crystal  space group  functional  remark  enthalpy of formation [eV atom⁻¹]
NiCu4Zn5  P4/mmm  DFT-PBE  -  -0.12
ZnSnN₂  P6̄m2  PET-MAD-S 1.6 (machine-learned potential)  doubtful: it includes the strain energy of another functional's geometry  0.69
GeBiSbS₄  I4̄m2  DFT-PBE  -  -0.15
HfZr₂VN₂  Amm2  DFT-PBEsol  -  -1.26
LuGa₃Te₄  I422  DFT-PBE  -  -0.38
MnFe₃Pt₂Pd₂  Pmmm  MACE-MPA-0 (machine-learned potential)  -  -0.14
ScYO3  R32  r²SCAN+rVV10  doubtful: it includes the strain energy of another functional's geometry  -3.90
Sr₂PbTiO₆  I4/m  DFT-PBEsol  -  -2.49